First-principles data

Task: estimate the ωB97M-V//r2SCAN+rVV10 result for HCl on hydroxylated monoclinic HfO2(001) with 7.6 bridging OH per nm² (not dissociated, surface concentration 0.95E14 cm-2) (remark: not checked against measurements; at best metastable, as a reacted form is lower in r2SCAN+rVV10).
Answer: E_ads (negative for stable adsorption) -0.31 eV

Task: estimate the RPA@PBEsol//r2SCAN+rVV10 result for ZnEt2 adsorbed on bare monoclinic ZrO2(-111) (not dissociated, surface concentration 0.75E14 cm-2) (remark: not checked against measurements).
Answer: E_ads (negative for stable adsorption) -1.18 eV

Q: What does rev-vdW-DF2//r2SCAN+rVV10 give for thiophene adsorbed on amorphous Si2N2O with 1.7 NH2, 3.4 OH and 3.4 NH per nm² (not dissociated, surface concentration 0.85E14 cm-2) (remark: not checked against measurements; one small patch, and a learned potential made the glass; the surface is metastable, as it has a lower form)?
A: The E_ads (negative for stable adsorption) is -0.46 eV.

Q: What does optB88-vdW//rev-vdW-DF2 give for SiH3OH adsorbed on the Si-terminated Mo3Si(110) surface (remark: the same calculation in rev-vdW-DF2 missed its lab check)?
A: The adsorption energy (negative values indicate binding) is -1.44 eV and the E_form (ref. H2O(g), SiH4(g), H2(g)) is -2.12 eV.

Q: What does ωB97M-V//r2SCAN+rVV10 give for hydroxylated α-Al2O3(0001) (15.3 bridging OH per nm²) with adsorbed SiH2 (not dissociated, surface concentration 0.73E14 cm-2) (remark: not checked against measurements)?
A: The E_ads (negative for stable adsorption) is -1.81 eV.

Task: estimate the HSE06-D3//r2SCAN+rVV10 result for HBr on clean GaAs(110) (not dissociated, surface concentration 0.74E14 cm-2) (remark: the same calculation in r2SCAN+rVV10 missed its lab check; at best metastable, as a reacted form is lower in r2SCAN+rVV10).
Answer: E_ads (negative for stable adsorption) -0.46 eV

Q: What does optB88-vdW//rev-vdW-DF2 give for Mo(CH2CHCH2)Cp(CO)2 adsorbed on Mo(111) (remark: the same calculation in rev-vdW-DF2 missed its lab check; some starts fell apart, so it may be short-lived)?
A: The adsorption energy (negative values indicate binding) is -3.63 eV and the E_form using solid Mo and CH4, H2O and H2 gases as references is 8.59 eV.

Task: estimate the rev-vdW-DF2//r2SCAN+rVV10 result for Cr(acac)3 adsorbed on α-cristobalite SiO2(101) with 4.9 single silanols per nm² (not dissociated, surface concentration 0.61E14 cm-2) (remark: the same calculation in r2SCAN+rVV10 missed its lab check).
Answer: E_ads (negative for stable adsorption) -1.29 eV

Q: What does ωB97M-V//r2SCAN+rVV10 give for SiH4 adsorbed on bare β-Ga2O3(010) (coverage 0.73 per nm², intact) (remark: not checked against measurements; partly dissociated, with a bond stretched by over 18%; the surface is metastable, as it has a lower form; at best metastable, as a reacted form is lower in r2SCAN+rVV10)?
A: The E_ads (negative for stable adsorption) is -1.42 eV.

Q: What does ωB97M-V//r2SCAN+rVV10 give for Si(OEt)4 adsorbed on β-Si3N4(0001) with 6.0 F and 6.0 NH per nm² (not dissociated, surface concentration 0.67E14 cm-2) (remark: not checked against measurements)?
A: The E_ads (negative for stable adsorption) is -0.91 eV.

Q: What does r2SCAN+rVV10//rev-vdW-DF2 give for the AlH(CH3)2 adsorbate on the Al/Sc-terminated Al3Sc(111) facet (remark: the same calculation in rev-vdW-DF2 missed its lab check; some starts fell apart, so it may be short-lived)?
A: The adsorption energy (negative values indicate binding) is -1.81 eV and the formation energy w.r.t. Al(s) + CH4(g) + H2(g) is 0.15 eV.

Task: estimate the rev-vdW-DF2 result for Cu(111) with adsorbed H2O2 and no other surface species or termination layer (not dissociated, surface concentration 1.14E14 cm-2) (remark: the same calculation in r2SCAN+rVV10 missed its lab check; at best metastable, as a reacted form is lower in r2SCAN+rVV10).
Answer: E_ads (negative for stable adsorption) -0.38 eV

Task: estimate the rev-vdW-DF2 result for benzotriazole adsorbed on bare NiAl(110) (not dissociated, surface concentration 1.08E14 cm-2) (remark: the same calculation in r2SCAN+rVV10 missed its lab check).
Answer: E_ads (negative for stable adsorption) -1.03 eV

Q: What does HSE06-D3//r2SCAN+rVV10 give for MeOH adsorbed on Si(110), with one H on each top Si atom (not dissociated, surface concentration 0.80E14 cm-2) (remark: not checked against measurements)?
A: The E_ads (negative for stable adsorption) is -0.21 eV.

Task: estimate the r2SCAN+rVV10 result for H2O on GaN(0001) terminated by a 3:1 mix of NH2 and NH3 on the top Ga atoms (not dissociated, surface concentration 0.95E14 cm-2) (remark: not checked against measurements; the slab has an unscreened polarization field).
Answer: E_ads (negative for stable adsorption) -0.37 eV

Q: What does r2SCAN+rVV10//rev-vdW-DF2 give for HF on Ni-terminated δ-Ni2Si(100), axes b < a < c (remark: the same calculation in rev-vdW-DF2 missed its lab check)?
A: The adsorption energy (negative values indicate binding) is -0.40 eV.